Simulation summary

crystal; symmetry; method; remark; softest optical mode frequency at q = 0 (negative if unstable) [cm-1]
orthorhombic AlZn2Cu; Pmmn; MACE-MPA-0 (machine-learned potential); -; 82.60
trigonal GaIn2As2Sb; P-3m1; DFT (r2SCAN); -; 48.75
orthorhombic AlGaMn4; Cmmm; SevenNet-l3i5 (machine-learned potential); doubtful: it relaxed to a cell whose proportions differ from the given one's by over 8%; 99.02
tetragonal Al2GeSe; I-42d; PET-OMAD-S+D3(BJ) (machine-learned potential); -; 67.37
trigonal CoV2BaO8; P-3; SevenNet-0 (machine-learned potential); doubtful: it relaxed to a cell whose proportions differ from the given one's by over 8%; 58.91
tetragonal Cu3Ag5; I4mm; EAM (force field); -; 86.04
tetragonal Fe2WV; P4/mmm; DFT (PBEsol); -; 129.6
monoclinic Ni2Pt2CoMn; P2/m; DFT (PBEsol); -; 71.86